Computed values

## half-Heusler TaRuSb, Te incorporated on the Sb sublattice, at the chemical potential limit most favorable to the defect
r2SCAN with HSE06 band edges results
remark: further charges may be stable
formation energy with Fermi level in mid gap: 0.19 eV

## Na2PtH6 in Fm-3m, No. 225, H vacancy defect, chemical potential limit: equilibrium with host decomposition phases
r2SCAN with HSE06 band edges results
formation energy with Fermi level in mid gap: 0.95 eV

## CdIn2GeAs4 in I-42m, interstitial H, in the growth that favours it most
r2SCAN+rVV10 with HSE06 band edges results
formation energy with Fermi level in mid gap: 1.27 eV

## SrBi2O6 in P-31m, Bi vacancy, in equilibrium with the phases into which the crystal would decompose
r2SCAN with HSE06 band edges results
formation energy with Fermi level in mid gap: 3.09 eV

## AgScP2Se6 in P-31c, No. 163, Br incorporated on the Se sublattice, at the chemical potential limit most favorable to the defect
r2SCAN+rVV10 with HSE06 band edges results
formation energy with Fermi level in mid gap: 1.13 eV

## BaZn2(PO4)2 in P21/c, No. 14, Dy incorporated on the Ba sublattice, at the chemical potential limit most favorable to the defect
r2SCAN with HSE06 band edges results
formation energy with Fermi level in mid gap: 1.14 eV

## ZnBe2S3 in Fdd2, No. 43, Be-on-Zn antisite defect, at the chemical potential limit most favorable to the defect
r2SCAN with HSE06 band edges results
formation energy with Fermi level in mid gap: 0.02 eV

## Ag3TaS4 in P-43m, No. 215, interstitial H, at the chemical potential limit most favorable to the defect
r2SCAN+rVV10 with HSE06 band edges results
remark: further charges may be stable
formation energy with Fermi level in mid gap: 2.35 eV

## CdZn4Se4S in Imm2, No. 44, Cd vacancy defect, at the chemical potential limit most favorable to the defect
r2SCAN with HSE06 band edges results
remark: further charges may be stable
formation energy with Fermi level in mid gap: 1.31 eV

## Hf2ON2 in I4/mmm, No. 139, Hf vacancy defect, at the chemical potential limit most favorable to the defect
r2SCAN with HSE06 band edges results
remark: further charges may be stable
formation energy with Fermi level in mid gap: 9.96 eV

## RbBe2P3O10 in C2/c, No. 15, Al incorporated on the Be sublattice, at the chemical potential limit most favorable to the defect
r2SCAN with HSE06 band edges results
formation energy with Fermi level in mid gap: 0.78 eV

## GaAl2As3 in Cc, No. 9, Pm incorporated on the Ga sublattice, at the chemical potential limit most favorable to the defect
r2SCAN with HSE06 band edges results
formation energy with Fermi level in mid gap: 2.56 eV

## Hg2Cd3SeS4 in I-4m2, Se vacancy, in the growth that favours it most
r2SCAN+rVV10 with HSE06 band edges results
remark: further charges may be stable
formation energy with Fermi level in mid gap: 0.73 eV

## AgZn3InS5 in P1, Zn on In's site, site 1a at 0.5 0.74 0.2, in the growth that favours it most
r2SCAN with HSE06 band edges results
remark: further charges may be stable
formation energy with Fermi level in mid gap: 0.11 eV

## Sr2Sc2(B2O5)(BO3)2 in P-1, B vacancy, site 2i at 0.15 0.84 0.9, in the growth that favours it most
r2SCAN with HSE06 band edges results
formation energy with Fermi level in mid gap: 1.71 eV

## Mg2SnS4 in Pnma, interstitial Sn, in the growth that favours it most
r2SCAN with HSE06 band edges results
remark: further charges may be stable
formation energy with Fermi level in mid gap: 2.46 eV

## LaBi3Se6 in P21/m, Se on Bi's site, site 2e at 0.97 0.25 0.69, in the growth that favours it most
r2SCAN+rVV10 with HSE06 band edges results
remark: further charges may be stable
formation energy with Fermi level in mid gap: 2.31 eV

## Cu2HfTe2S in C2/m, No. 12, Cu-on-Hf antisite defect, at the chemical potential limit most favorable to the defect
r2SCAN with HSE06 band edges results
remark: further charges may be stable
formation energy with Fermi level in mid gap: 1.42 eV

## Cu2WO4 in P-1, interstitial H, in the growth that favours it most
r2SCAN with HSE06 band edges results
formation energy with Fermi level in mid gap: 1.26 eV

## NaTa3O8 in Ibam, No. 72, Gd incorporated on the Na sublattice, at the chemical potential limit most favorable to the defect
r2SCAN with HSE06 band edges results
remark: further charges may be stable
formation energy with Fermi level in mid gap: -3.17 eV

## KH3Se2O8 in P21/c, No. 14, native H interstitial, chemical potential limit: equilibrium with host decomposition phases
r2SCAN with HSE06 band edges results
formation energy with Fermi level in mid gap: 0.69 eV

## CaAl2O4 in P21/m, Ca vacancy, in the growth that favours it most
r2SCAN with HSE06 band edges results
formation energy with Fermi level in mid gap: -0.24 eV

## anti-K2NiF4-type Ca4Sb2O, Sb vacancy defect, at the chemical potential limit most favorable to the defect
r2SCAN+rVV10 with HSE06 band edges results
remark: further charges may be stable
formation energy with Fermi level in mid gap: 0.43 eV

## olivine-type Mg2SiSe4, Mg vacancy defect, Wyckoff position 4c at (0.23, 0.25, 0.49), growth conditions giving the defect its lowest formation energy
r2SCAN with HSE06 band edges results
remark: further charges may be stable
formation energy with Fermi level in mid gap: 0.45 eV